First-principles data

[r2SCAN] InGaZnO4 (space group P2/m), Sn on Ga's site next to interstitial O, Ga and Zn ordered in rows, charge -1, atom: Zn with 6 O at 1.88 to 2.30 Å, 1.9 Å from the defect: ground-state Bader charge of Zn = 1.35 e, shift in the QTAIM atomic charge of Zn from its value in the defect-free crystal = 0.02 e
[r2SCAN] wurtzite ZnO (space group P63mc), Cu on Zn's site next to a vacancy of O, charge +1, atom: Zn with 3 O at 1.89 to 1.90 Å, 2.4 Å from the defect: ground-state Bader charge of Zn = 1.20 e, shift in the QTAIM atomic charge of Zn from its value in the defect-free crystal = -0.07 e